Computed values

formula & symmetry & system & theory & remark & result \\
\hline
AuGaSe2 & Pna21 & - & r2SCAN & - & theoretical band gap 1.61 eV \\
tetragonal Ru₂ZnO₆ & P4₂/mnm & Mo on the Ru site, sublattice concentration 1/8 & r²SCAN+SOC & - & substitution energy -3.88 eV \\
orthorhombic thallium gallium sulfide & I222 & - & PBEsol & - & mean electron effective mass 0.31 electron masses \\
trigonal Mg₂YAs₂ & P3̄m1 & (112̄0) slab, slab thickness = 10.7 Å & HSEsol & - & work function 3.34 eV \\
monoclinic Ti₂GeO₆ & C2/c & Ga on the Ge site, sublattice concentration 1/4 & PBEsol & - & lattice constant a 11.61 Å; lattice constant b 12.34 Å; lattice constant c 5.921 Å; mean distance from the doped site to its 4 nearest neighbours 1.824 Å; change in volume per atom 1.552 % \\
LuZrCoNiAl & Pmm2 & - & PBEsol & - & density of states within about 0.4 eV of the Fermi level 0.888 states/eV per atom \\
AuSnBi2 & Pmmn & (100) surface, 7.8 Å film & HSE06 & - & work function 4.31 eV \\
tetragonal BaRuP & P4/nmm & (100) slab, slab thickness = 6.0 Å & HSEsol+SOC & doubtful: it includes the strain energy of another functional's geometry & surface energy 1.11 J/m² \\